DFT results

compound  space group  system  theory  result
La4CoBiSb  Amm2  -  DFT (PBEsol)  density of states within about 0.4 eV of the Fermi level 0.705 states/eV per atom; shear modulus (Hill average) 23.52 GPa; Young's modulus (Hill average) 61.35 GPa; highest zone-centre vibration of the computed cell 150.9 cm⁻¹; energy of mixing from La4CoBi2 and La4CoSb2 in the Cmmm structure 0.611 meV/atom; Poisson's ratio (Hill average) 0.304
TaCo2B4(001) slab  Immm  12.4 Å thick film  HSE06 hybrid DFT  density of states within about 0.2 eV of the Fermi level 0.314 states/eV per atom